DFT results

Crystal & Symmetry & Theory & Mean atomic volume [Å³ per atom] \\
\hline
C2BiSbO6 & R3m, no. 160 & optPBE-vdW & 13.8 \\